Computed values

Calculations on Nd₂ScInO₆ (P31m) with r2SCAN+rVV10 yield a modulus of elasticity in shear of 63 GPa and a Young's modulus E of 167 GPa.
With r2SCAN+rVV10, we obtain for hexagonal molybdenum ditelluride a modulus of elasticity in shear of 30 GPa and a Young's modulus E of 71 GPa.
Calculations on Zr₂Se₃ (R3̄) with r2SCAN+rVV10 yield a modulus of elasticity in shear of 45 GPa and a Young's modulus E of 112 GPa.
With DFT-r2SCAN, we obtain for K2HfSi3O9·H2O (P212121) a modulus of elasticity in shear of 37 GPa and a Young's modulus E of 89 GPa.
With DFT-r2SCAN, we obtain for NaHg₅ (Immm) a modulus of elasticity in shear of 4 GPa and a Young's modulus E of 12 GPa.
With r2SCAN+rVV10, we obtain for CsAlTe₂ (I4̄2d) a modulus of elasticity in shear of 10.9 GPa and a Young's modulus E of 28.2 GPa.
Calculations on silicon disulfide (SiS₂) (Fdd2) with DFT-r2SCAN yield a modulus of elasticity in shear of 10 GPa and a Young's modulus E of 25 GPa.
With DFT-r2SCAN, we obtain for Li₂BiInS₄ (P2/c) a modulus of elasticity in shear of 34 GPa and a Young's modulus E of 84 GPa.
With DFT-r2SCAN, we obtain for NaBa₄Y₂B₈O₁₈IBr₂ (P4₂nm) a modulus of elasticity in shear of 18 GPa and a Young's modulus E of 49 GPa.
Calculations on MgAlSiAs₃ (C222₁) with DFT-r2SCAN yield a modulus of elasticity in shear of 37 GPa and a Young's modulus E of 93 GPa.
Calculations on TlAsO₃ (P2₁/c) with DFT-r2SCAN yield a modulus of elasticity in shear of 7 GPa and a Young's modulus E of 20 GPa.
With r2SCAN+rVV10, we obtain for Cu₂CdSnTe₃S (Cm) a modulus of elasticity in shear of 21 GPa and a Young's modulus E of 56 GPa.
With DFT-PBEsol, we obtain for NaLi₂NiBe₂Ga₄As₄ (R3̄m) a modulus of elasticity in shear of 35 GPa and a Young's modulus E of 86 GPa.
With DFT-r2SCAN, we obtain for ZnSn₂Br₆ (Cm) a modulus of elasticity in shear of 4 GPa and a Young's modulus E of 11 GPa.
With r2SCAN+rVV10, we obtain for Sn₂TeS₃Cl₂ (P1) a modulus of elasticity in shear of 10 GPa and a Young's modulus E of 27 GPa.
With DFT-r2SCAN, we obtain for Zr₃B₃N (R3̄m) a modulus of elasticity in shear of 153 GPa and a Young's modulus E of 372 GPa.
Calculations on Cu₃Ti₂O₆ (C2/m) with r2SCAN+U yield a modulus of elasticity in shear of 36 GPa and a Young's modulus E of 92 GPa.
Calculations on Ba₃MgTe₂S₃ (P6̄2m) with r2SCAN+rVV10 yield a modulus of elasticity in shear of 15 GPa and a Young's modulus E of 40 GPa.
With r2SCAN+rVV10, we obtain for Rb8In27Sb19 (R3) a modulus of elasticity in shear of 16 GPa and a Young's modulus E of 41 GPa.
With DFT-r2SCAN, we obtain for HfTaCAs (P63mc) a modulus of elasticity in shear of 139 GPa and a Young's modulus E of 340 GPa.
Calculations on MgGaTiN₃ (Cc) with DFT-r2SCAN yield a modulus of elasticity in shear of 71 GPa and a Young's modulus E of 186 GPa.
Calculations on CsBa₂Pd₂Si₁₅ (I4̄) with DFT-r2SCAN yield a modulus of elasticity in shear of 39 GPa and a Young's modulus E of 100 GPa.
With DFT-r2SCAN, we obtain for Gd₃Au₅O₁₂ (C2/c) a modulus of elasticity in shear of 52 GPa and a Young's modulus E of 138 GPa.
Calculations on Pr6YGa (P4/mmm) with DFT-r2SCAN yield a modulus of elasticity in shear of 22 GPa and a Young's modulus E of 54 GPa.